When In<sub>8</sub>PoS<sub>7</sub>Se<sub>4</sub> (P1) (intermediate pair configuration) is calculated with DFT-PBEsol, the defect–defect interaction energy (negative if attractive) is 0.013 eV.
We ran DFT-PBEsol on Cd4GaP7 (P1) (middle pair) and found that its defect–defect interaction energy (negative if attractive) is -0.215 eV.